At the r²SCAN level, CuMnSrP₂ [#119] (remark: not the ground state; doubtful) shows a Voigt–Reuss–Hill shear modulus of 32.32 GPa, a Young's modulus E in the Hill approximation of 83.31 GPa, a c11 of 146.9 GPa, a c12 of 27.27 GPa, a c13 of 45.59 GPa and a c33 of 78.17 GPa.

At the Stillinger-Weber (force field) level, ordered Cd₀.₆Zn₀.₄Te [#119] shows a Voigt–Reuss–Hill shear modulus of 19.85 GPa, a Young's modulus E in the Hill approximation of 52.14 GPa, a c11 of 80.04 GPa, a c12 of 27.42 GPa, a c13 of 34.80 GPa and a c33 of 65.93 GPa.

According to PET-OMAD-S (machine-learned potential), AuV [#51] has a Voigt–Reuss–Hill shear modulus of 41.63 GPa, a Young's modulus E in the Hill approximation of 116.8 GPa, a ν (Hill average) of 0.402, a polycrystalline longitudinal elastic wave velocity vl of 4.273 km/s, a transverse elastic wave velocity in the polycrystal of 1.727 km/s and a Debye temperature from elastic wave velocities of 237.4 K.

According to PET-OMAD-S (machine-learned potential), MgSO₄ [#141] has a Voigt–Reuss–Hill shear modulus of 49.21 GPa, a Young's modulus E in the Hill approximation of 125.7 GPa, a c11 of 142.5 GPa, a c12 of 29.54 GPa, a c13 of 80.19 GPa and a c33 of 259.4 GPa.

At the SevenNet-l3i5 (machine-learned potential) level, Sn₃ScLu₂O₆ [#12] shows a Voigt–Reuss–Hill shear modulus of 50.44 GPa, a Young's modulus E in the Hill approximation of 130.7 GPa, a highest Γ-point phonon frequency of the simulation cell of 543.8 1/cm, a ΔE_mix vs. R3̄m ScSnO₂ and R3̄m LuSnO₂ of -1.012 meV atom⁻¹, a ν (Hill average) of 0.295 and a polycrystalline longitudinal elastic wave velocity vl of 4.870 km/s.

According to MACE-MPA-0 (machine-learned potential), MgSrBaSb₂ [#36] has a Voigt–Reuss–Hill shear modulus of 17.11 GPa, a Young's modulus E in the Hill approximation of 42.32 GPa, a ν (Hill average) of 0.237, a polycrystalline longitudinal elastic wave velocity vl of 3.297 km/s, a transverse elastic wave velocity in the polycrystal of 1.936 km/s and a Debye temperature from elastic wave velocities of 193.8 K.

At the PET-OMAD-S (machine-learned potential) level, Ge2Sn2S3Se [R3m] shows a Voigt–Reuss–Hill shear modulus of 22.09 GPa, a Young's modulus E in the Hill approximation of 56.75 GPa, a c11 of 87.82 GPa, a c12 of 23.34 GPa, a c13 of 35.38 GPa and a c33 of 45.73 GPa.

At the PET-OMat-S (machine-learned potential) level, Li2ZnSnSe2Te2 [C2] shows a Voigt–Reuss–Hill shear modulus of 14.50 GPa, a Young's modulus E in the Hill approximation of 37.53 GPa, a ν (Hill average) of 0.294, a polycrystalline longitudinal elastic wave velocity vl of 3.330 km/s, a transverse elastic wave velocity in the polycrystal of 1.800 km/s and a Debye temperature from elastic wave velocities of 196.2 K.

At the SevenNet-0 (machine-learned potential) level, InScRbCsO₄ [#10] shows a Voigt–Reuss–Hill shear modulus of 40.68 GPa, a Young's modulus E in the Hill approximation of 105.6 GPa, a ν (Hill average) of 0.298, a polycrystalline longitudinal elastic wave velocity vl of 5.044 km/s, a transverse elastic wave velocity in the polycrystal of 2.705 km/s and a Debye temperature from elastic wave velocities of 353.2 K.

At the r²SCAN level, SnHfO₄ [#11] shows a Voigt–Reuss–Hill shear modulus of 67.96 GPa, a Young's modulus E in the Hill approximation of 179.4 GPa, a ν (Hill average) of 0.320, a polycrystalline longitudinal elastic wave velocity vl of 5.427 km/s and a transverse elastic wave velocity in the polycrystal of 2.793 km/s.

At the PET-OMat-S (machine-learned potential) level, SnAu₂Sc [#123] shows a Voigt–Reuss–Hill shear modulus of 26.08 GPa, a Young's modulus E in the Hill approximation of 71.43 GPa, a c11 of 116.9 GPa, a c12 of 69.43 GPa, a c13 of 77.65 GPa and a c33 of 147.7 GPa.

According to GGA-PBEsol, AgRbSe [#129] has a Voigt–Reuss–Hill shear modulus of 12.79 GPa, a Young's modulus E in the Hill approximation of 33.10 GPa, a c11 of 52.79 GPa, a c12 of 9.87 GPa and a c13 of 19.59 GPa.

At the PET-OMAD-S (machine-learned potential) level, Sc₂SbTe [#123] shows a Voigt–Reuss–Hill shear modulus of 38.91 GPa, a Young's modulus E in the Hill approximation of 98.56 GPa, a c11 of 116.7 GPa, a c12 of 76.35 GPa, a c13 of 16.20 GPa and a c33 of 182.2 GPa.

According to MACE-MPA-0 (machine-learned potential), CdAl4P4S [R3m] has a Voigt–Reuss–Hill shear modulus of 34.42 GPa, a Young's modulus E in the Hill approximation of 91.02 GPa, a c11 of 145.3 GPa, a c12 of 60.62 GPa, a c13 of 51.02 GPa and a c33 of 152.1 GPa.

According to PET-OMat-S+D3(BJ) (machine-learned potential), Mg₄K₂Cs₂Sb₃As [#107] has a Voigt–Reuss–Hill shear modulus of 12.32 GPa, a Young's modulus E in the Hill approximation of 31.22 GPa, a highest Γ-point phonon frequency of the simulation cell of 285.8 1/cm, a ΔE_mix vs. P4mm CsKMg₂Sb₂ and P4mm CsKMg₂As₂ of 10.74 meV atom⁻¹, a ν (Hill average) of 0.267 and a polycrystalline longitudinal elastic wave velocity vl of 3.198 km/s.

At the PET-OMAD-S (machine-learned potential) level, Ca₆S₅Te [#12] shows a Voigt–Reuss–Hill shear modulus of 35.97 GPa, a Young's modulus E in the Hill approximation of 88.28 GPa, a ν (Hill average) of 0.227, a polycrystalline longitudinal elastic wave velocity vl of 5.754 km/s, a transverse elastic wave velocity in the polycrystal of 3.418 km/s and a Debye temperature from elastic wave velocities of 392.0 K.

At the PET-OMAD-S (machine-learned potential) level, InIrRuHf [#216] shows a Voigt–Reuss–Hill shear modulus of 102.6 GPa, a Young's modulus E in the Hill approximation of 263.6 GPa, a c11 of 317.7 GPa, a c12 of 146.8 GPa, a c44 of 116.0 GPa and a ν (Hill average) of 0.284.

According to SevenNet-l3i5 (machine-learned potential), MnRb₂GeS₄ [#121] has a Voigt–Reuss–Hill shear modulus of 9.02 GPa, a Young's modulus E in the Hill approximation of 23.50 GPa, a highest Γ-point phonon frequency of the simulation cell of 365.3 1/cm, a ν (Hill average) of 0.303, a polycrystalline longitudinal elastic wave velocity vl of 3.121 km/s and a transverse elastic wave velocity in the polycrystal of 1.659 km/s.

According to GGA-PBEsol, PbCaAg₂Br₆ [#146] has a Voigt–Reuss–Hill shear modulus of 6.31 GPa, a Young's modulus E in the Hill approximation of 17.80 GPa, a c11 of 40.31 GPa, a c12 of 28.31 GPa and a c13 of 30.07 GPa.

According to MACE-MPA-0 (machine-learned potential), Lu6Pb3O2 [I4/mmm] has a Voigt–Reuss–Hill shear modulus of 30.02 GPa, a Young's modulus E in the Hill approximation of 76.83 GPa, a c11 of 95.55 GPa, a c12 of 55.91 GPa, a c13 of 25.87 GPa and a c33 of 116.4 GPa.

According to PET-OMAD-S (machine-learned potential), Hf₃SiO₈ [#71] has a Voigt–Reuss–Hill shear modulus of 105.0 GPa, a Young's modulus E in the Hill approximation of 272.1 GPa, a highest Γ-point phonon frequency of the simulation cell of 826.3 1/cm, a ΔE_mix vs. P42/mnm SiO₂ and P42/mnm HfO₂ of 98.94 meV atom⁻¹, a ν (Hill average) of 0.295 and a polycrystalline longitudinal elastic wave velocity vl of 6.499 km/s.

At the MACE-MPA-0 (machine-learned potential) level, PdRu₃Zr₂Si₃ [#38] shows a Voigt–Reuss–Hill shear modulus of 70.55 GPa, a Young's modulus E in the Hill approximation of 188.7 GPa, a ν (Hill average) of 0.337, a polycrystalline longitudinal elastic wave velocity vl of 5.945 km/s, a transverse elastic wave velocity in the polycrystal of 2.948 km/s and a Debye temperature from elastic wave velocities of 396.2 K.

According to r²SCAN, InGaN2 [P-4m2] has a Voigt–Reuss–Hill shear modulus of 76.01 GPa, a Young's modulus E in the Hill approximation of 197.4 GPa, a highest Γ-point phonon frequency of the simulation cell of 627.7 1/cm, a ΔE_mix vs. F4̄3m GaN and F4̄3m InN of 51.47 meV atom⁻¹, a ν (Hill average) of 0.299 and a polycrystalline longitudinal elastic wave velocity vl of 6.345 km/s.

According to PET-MAD-S 1.6 (machine-learned potential), KRhO2 [Fd-3m] has a Voigt–Reuss–Hill shear modulus of 84.73 GPa, a Young's modulus E in the Hill approximation of 213.4 GPa, a c11 of 316.5 GPa, a c12 of 63.19 GPa, a c44 of 64.39 GPa and a ν (Hill average) of 0.259.

According to MACE-MPA-0 (machine-learned potential), PdMnTiHf [#99] has a Voigt–Reuss–Hill shear modulus of 38.26 GPa, a Young's modulus E in the Hill approximation of 103.6 GPa, a c11 of 232.1 GPa, a c12 of 68.95 GPa, a c13 of 110.4 GPa and a c33 of 108.0 GPa.

At the PET-OMAD-S (machine-learned potential) level, Sn₂ZnCuBa₂ [#187] shows a Voigt–Reuss–Hill shear modulus of 19.57 GPa, a Young's modulus E in the Hill approximation of 50.17 GPa, a c11 of 74.09 GPa, a c12 of 36.54 GPa, a c13 of 22.22 GPa and a c33 of 48.42 GPa.

According to PET-OMAD-S (machine-learned potential), Al₂In₂PSb₃ [#115] has a Voigt–Reuss–Hill shear modulus of 26.09 GPa, a Young's modulus E in the Hill approximation of 66.63 GPa, a c11 of 90.73 GPa, a c12 of 20.84 GPa, a c13 of 37.82 GPa and a c33 of 73.57 GPa.

At the EAM (force field) level, Mo₂ZrTi₂ [#166] shows a Voigt–Reuss–Hill shear modulus of 59.21 GPa, a Young's modulus E in the Hill approximation of 157.0 GPa, a c11 of 257.3 GPa, a c12 of 113.1 GPa, a c13 of 85.27 GPa and a c33 of 268.1 GPa.

According to SevenNet-0 (machine-learned potential), AgAuTi₄ [#65] has a Voigt–Reuss–Hill shear modulus of 26.55 GPa, a Young's modulus E in the Hill approximation of 73.66 GPa, a ν (Hill average) of 0.387, a polycrystalline longitudinal elastic wave velocity vl of 4.253 km/s, a transverse elastic wave velocity in the polycrystal of 1.825 km/s and a Debye temperature from elastic wave velocities of 237.7 K.

At the GGA-PBEsol level, HgZn₂O₃ [#166] shows a Voigt–Reuss–Hill shear modulus of 22.49 GPa, a Young's modulus E in the Hill approximation of 64.03 GPa, a c11 of 180.0 GPa, a c12 of 98.16 GPa, a c13 of 100.0 GPa and a c33 of 361.0 GPa.

At the PET-MAD-S 1.6 (machine-learned potential) level, CuPdPtHf [#119] shows a Voigt–Reuss–Hill shear modulus of 66.81 GPa, a Young's modulus E in the Hill approximation of 177.9 GPa, a c11 of 221.1 GPa, a c12 of 162.8 GPa, a c13 of 133.4 GPa and a c33 of 286.7 GPa.

According to PET-OMat-S (machine-learned potential), Al₂Ru₃Mo [#65] has a Voigt–Reuss–Hill shear modulus of 96.40 GPa, a Young's modulus E in the Hill approximation of 252.4 GPa, a ν (Hill average) of 0.309, a polycrystalline longitudinal elastic wave velocity vl of 6.253 km/s, a transverse elastic wave velocity in the polycrystal of 3.287 km/s and a Debye temperature from elastic wave velocities of 453.5 K.